r2SCAN run on MgCd3S3Te (space group P3m1) finished: electron effective mass m* = 0.16 m0
PET-OMat-S (machine-learned potential) run on CaTiPb2O6 (space group P4mm), +1.5% biaxial strain in the (001) plane (remark: doubtful: it relaxed to a cell whose proportions differ from the given one's by over 8%) finished: cell volume per atom = 15.1 Å³/atom
HSE06 run on HgPb4Se4Te (space group I4mm) finished: calculated band-gap energy = 0.00 eV
r2SCAN run on La3LuTe2SeS (space group Pm) (remark: doubtful: it includes the strain energy of another functional's geometry) finished: formation energy = -1.95 eV atom⁻¹